DFT results

Within TPSS, YScP2O8 (I-4m2) is found to have an electron effective mass of 3.19 m_e. Within DFT-LDA, titanium dioxide (anatase) (ε$_{biaxial}$ = +2.4%, strain plane (001)) is found to have a calculated widest gap near the Fermi level of 1.832 eV and a calculated gap between filled and empty levels of 1.832 eV. In experiments on unstrained TiO2 (anatase, I41/amd), the band gap is 3.2 eV (bulk value).